First-principles data

formula  space group  system  functional  lowest zone-center optical phonon frequency (negative if imaginary) [cm⁻¹]
C8H4N2S2  P21/c, No. 14  -  PET-OMAD-S+D3(BJ) (machine-learned potential)  32.17
Br6 Cd1 Si1  R-3, No. 148  -  GGA-PBEsol  47.66
Al8 Ge1  I4/mmm, No. 139  -  HSE  77.55
O2 Ta1  I41/a, No. 88  +3% [110]/[001] shear strain  MACE-MPA-0 (machine-learned potential)  52.59
Ni12 Si7 V2  P-3, No. 147  -  MACE-MPA-0 (machine-learned potential)  -110.8
Ir2 Li1 Sc4  R-3m, No. 166  -  MACE-MPA-0 (machine-learned potential)  75.32
HfPbSi2O8  P3  -  MACE-MPA-0 (machine-learned potential)  -85.36
Hg2Al3  P-3m1  -  PET-OMAD-S (machine-learned potential)  31.28